DFT results

monoclinic tetraphosphorus heptoxide (space group P21/c) by an optimally tuned hybrid → calculated electronic band gap 7.2 eV
triclinic Pb2S5 (space group P1) by HSE06 → calculated electronic band gap 1.4 eV
monoclinic Ta3V7Si6 (space group Cm) by PBEsol → calculated electronic band gap 0.0 eV
tetragonal PbGeO4 (space group I41/a) by HSE06 → calculated electronic band gap 1.2 eV
Rb3InBi2 (space group Ibam) by r2SCAN+rVV10 → calculated electronic band gap 0.4 eV
rock-salt barium oxide by HSE06 → calculated electronic band gap 3.3 eV; vs experiment: band gap 3.9 eV
tetragonal GaOsO4 (space group I41md) by r2SCAN → calculated electronic band gap 0.1 eV
monoclinic Li3Ni4CrO8 (space group C2/m) by r2SCAN+U → calculated electronic band gap 0.0 eV